Simulation summary

We ran MS-PBEl on CdHg₃S₂Te₂ in R3m and found that its atomic volume is 30.9 Å³ per atom.